Computed values

Within r2SCAN+rVV10, an orthorhombic Ni₂Si (001)/tetragonal MgF₂ (100) junction (remark: this method failed a lab check: work of separation) is found to have a work of separation per unit area of 0.473 J m-2.

La4Al6O15 in C2/c was studied in r2SCAN meta-GGA, where its volume per atom equals 13.5 A^3/atom.

Within a dielectric-dependent hybrid + SOC, the β-(In₀.₁₂₅Ga₀.₈₇₅)₂O₃/β-Al₀.₅In₀.₂₅Ga₁.₂₅O₃ heterojunction, (010) orientation, at the in-plane lattice constant of β-Ga₂O₃ is found to have a CBM of β-Al0.5In0.25Ga1.25O3 relative to β-(In0.125Ga0.875)2O3 of 0.449 eV, a computed bandgap of β-(In0.125Ga0.875)2O3 of 4.85 eV and a computed bandgap of β-Al₀.₅In₀.₂₅Ga₁.₂₅O₃ of 5.17 eV.

a rhombohedral Ga₂O₃ (011̄2)/t-ZrO₂ (001) junction was studied in r2SCAN+rVV10, where its work of separation per unit area equals 2.36 J m-2, its shortest film–substrate distance equals 1.91 Å and its interface dipole Δ equals -0.506 eV.

the Ni₂Si–InGaAs₂ (001) interface was studied in r2SCAN with HSE06 band edges (remark: this method failed a lab check: a barrier's change between two contacts on one III–V crystal; this method failed a lab check: a barrier's change between two nitrides or other such compounds on Si or Ge), where its Schottky barrier Φn equals -0.0397 eV and its Schottky barrier Φp equals 0.559 eV.

Within r2SCAN+rVV10, β-gallia-structured Ga₂O₃ (100) with an In (101) overlayer (remark: this method failed a lab check: a work of adhesion's change between two substrates) is found to have an interface separation energy of 0.410 J m-2, a work of adhesion (capped at twice the metal surface energy) of 0.413 J m-2 and a wetting angle of 102 °.

Within r2SCAN+rVV10, Ti₄N in Cmmm, orthorhombic is found to have a r2SCAN+rVV10 work of adhesion Wad with α-Al₂O₃(0001) of 2.19 J m-2, a r2SCAN+rVV10 interface energy with α-Al₂O₃(0001) of 2.33 J m-2 and a W_adh/(2γ_film) on a sapphire(0001) substrate calculated with r²SCAN+rVV10 of 0.46.

Within a dielectric-dependent hybrid + SOC, the BaTiO₃/LaScO₃ heterojunction, (001) orientation, at the in-plane lattice constant of KNbO₃ (remark: this method failed a lab check: barrier for electrons) is found to have a CBM of LaScO₃ relative to BaTiO₃ of 2.80 eV.

Within r2SCAN+rVV10, a body-centered cubic Li (110)/body-centered cubic Mo (111) junction, lattice match 3 is found to have a work of separation per unit area of 2.27 J m-2, a shortest film–substrate distance of 2.71 Å and a contact potential difference (CPD) of -0.769 eV.

CrRu on amorphous HfSiO4 was studied in r2SCAN meta-GGA (remark: a learned potential made the glass; this method failed a lab check: effective work function on HfO₂), where its metal gate effective work function equals 4.32 eV.

a cubic VH₂ (111)/hexagonal MoTe₂ (0001) junction was studied in r2SCAN+rVV10, where its shortest film–substrate distance equals 2.68 Å and its interface dipole Δ equals 0.239 eV.

1L ZrSe₂/ZrN (100) was studied in r2SCAN+rVV10, where its work of separation without relaxation equals 1.69 J m-2, its interfacial separation d_int equals 2.78 Å, its contact work function equals 2.20 eV and its vacuum level shift on adding the 2D layer equals 2.76 eV.

monolayer HfS2 on Co(10-10) was studied in r2SCAN+rVV10 with HSE06 band edges (remark: this method failed a lab check: a barrier's change between two contacts, against spectra), where its Schottky barrier Φn equals 0.377 eV and its Schottky barrier Φp equals 1.68 eV.

Within r2SCAN+rVV10 with HSE06 band edges, orthorhombic Si₂N₂O (110) covered by orthorhombic NiSi (001) (remark: this method failed a lab check: a barrier's change between two metals on one substrate) is found to have a Schottky barrier Φn of 3.77 eV and a Schottky barrier Φp of 2.88 eV.

the HgCdSe (Hg fraction 0.3125)/ZnSTe (Te fraction 0.5625) heterojunction, (001) orientation, at the in-plane lattice constant of InP was studied in HSE06 + SOC, where its CBM of ZnS₀.₄₃₇₅Te₀.₅₆₂₅ relative to Hg₀.₃₁₂₅Cd₀.₆₈₇₅Se equals 1.43 eV, its VBM of Hg₀.₃₁₂₅Cd₀.₆₈₇₅Se relative to ZnS₀.₄₃₇₅Te₀.₅₆₂₅ equals -0.215 eV, its computed bandgap of Hg₀.₃₁₂₅Cd₀.₆₈₇₅Se equals 0.726 eV and its computed bandgap of ZnS₀.₄₃₇₅Te₀.₅₆₂₅ equals 1.94 eV.

Within HSE06 + SOC, the InAsP (P fraction 0.0625)/InP heterojunction, (001) orientation, at the in-plane lattice constant of InP is found to have a CBM of InP relative to InAs₀.₉₃₇₅P₀.₀₆₂₅ of 0.438 eV, a VBM of InAs₀.₉₃₇₅P₀.₀₆₂₅ relative to InP of 0.558 eV, a computed bandgap of InAs₀.₉₃₇₅P₀.₀₆₂₅ of 0.388 eV and a computed bandgap of InP of 1.38 eV.

Within r2SCAN meta-GGA, a-ZrO₂ covered by W₃Cr (remark: a learned potential made the glass) is found to have a Φm of the separated electrode of 4.27 eV and an ideal work of separation with unrelaxed surfaces of 3.16 J m-2.

Within r2SCAN+rVV10, a tetragonal WSi₂ (001)/B1 ThSe (100) junction is found to have a work of separation per unit area of 2.26 J m-2, a shortest film–substrate distance of 2.79 Å and a contact potential difference (CPD) of 1.93 eV.

Within r2SCAN+rVV10, a Cu3Au-type NbIr₃ (110)/B3 BeTe (110) junction is found to have a shortest film–substrate distance of 2.16 Å and an interface dipole Δ of 0.708 eV.

amorphous Al0.6B0.4O0.6N0.6 on GaN was studied in r2SCAN meta-GGA (remark: a learned potential made the glass), where its dielectric film density equals 2.43 g/cm3 and its electronic dielectric constant of the gate insulator equals 3.00.

a tetragonal AgTaF₆ (001)/monoclinic BiVO₄ (010) junction was studied in r2SCAN+rVV10, where its work of separation per unit area equals 0.691 J m-2, its shortest film–substrate distance equals 2.29 Å and its interface dipole Δ equals -0.349 eV.

Within HSE06 with r2SCAN's spin-orbit shift, ZrSeS/Mo₀.₅W₀.₅Se₂ bilayer is found to have a computed bandgap of Mo₀.₅W₀.₅Se₂ of 1.76 eV and a computed bandgap of ZrSeS of 1.38 eV.

Within r2SCAN+rVV10 with HSE06 band edges, W(110) on Sc2Si2O7(110) (thortveitite structure) is found to have a Schottky barrier Φn of 1.88 eV.

orthorhombic GdScO₃ (100) covered by MAX-phase Ti₂GaN (0001) was studied in r2SCAN+rVV10 with HSE06 band edges (remark: this method failed a lab check: a barrier's change between two metals on one substrate; 4f levels left out), where its Schottky barrier Φn equals 1.39 eV and its Schottky barrier Φp equals 4.89 eV.